Computed values

| Formula | Case | Theory | Remark | Bulk modulus (Voigt–Reuss–Hill average) [GPa] | Isotropic aggregate shear modulus, (G$_{V}$ + G$_{R}$)/2 [GPa] |
|---|---|---|---|---|---|
| Nb-substituted orthorhombic Pca2_1 ZrO$_{2}$ (Nb on 12.5% of cation sites) compensated by vacancies on 3.12% of cation sites | zero external stress, random alloy modelled by one Zr$_{27}$Nb$_{4}$O$_{64}$ SQS | DFT-HSE06 | not checked against measurements | 146 | 92 |
| (La,Gd):ZrO$_{2}$, tetragonal P42/nmc, 6.25% La plus 6.25% Gd cation-site substitution with compensating vacancies on 3.12% of O sites | zero external stress, random alloy modelled by one Zr$_{28}$La$_{2}$Gd$_{2}$O$_{62}$ SQS | r²SCAN+rVV10 | not checked against measurements | 195 | 69 |